Q: What does HSE06 with spin-orbit coupling, on the junction's k-mesh give for BiSb3S6 in P21/m (plane: (-1 0 2), donors: 5, acceptors: 5, bias: 0.3)?
A: The computed SOC-included band gap of the junction's host crystal is 1.24 eV.

Q: What does DFT-r2SCAN give for zinc blende ZnO?
A: The volumetric mass density is 5.73 g/cm3, the decomposition energy (negative if stable) is 9 meV/atom and the cohesive energy of the solid is 3.78 eV/atom.
As measured, ZnO (P63mc) has a cohesive energy of 173.8 kcal/mol. As measured, ZnO (zincite, P63mc) has a density of 5.68 g/cm³ (from specific gravity).

Q: What does DFT-r2SCAN give for Sb3Te2 in P-3m1?
A: The bulk modulus B0 is 26 GPa.

Q: What does DFT-r2SCAN give for Mo6ScNa9O24 in R-3?
A: The bulk modulus B0 is 32 GPa.

Task: estimate the r2SCAN+U result for TiNiTeO6 in P42nm.
Answer: bulk modulus B0 198 GPa

Q: What does DFT-r2SCAN give for CaCe2ThN4 in Cmmm?
A: The bulk modulus B0 is 120 GPa.

Q: What does DFT-r2SCAN give for HfZrN in P3m1?
A: The bulk modulus B0 is 163 GPa.

Task: estimate the PET-MAD result for AlNi2Y2 in Immm (temperature: 800).
Answer: CTE anisotropy Δα (max − min over a, b and c) between 300 K and 800 K, from MD using a universal MLIP 30.8 ppm/K

Task: estimate the r2SCAN, for the best-conducting or the mean polarisation result for Ni2CaGe2 in I4/mmm (remark: above a zero of ε1 at 2.10 eV that is too damped to count).
Answer: lowest plasmon energy ħω_p (highest-conductivity or averaged polarization) 15.96 eV

Q: What does DFT-r2SCAN give for Zr8O3N2 in R-3m?
A: The bulk modulus B0 is 189 GPa.

Task: estimate the r2SCAN+U result for rock salt calcium oxide in Fm-3m.
Answer: net magnetization 0.0 μ_B/atom

Task: estimate the r2SCAN+U result for rubidium ozonide in P21/c.
Answer: cell volume per atom 18 A^3/atom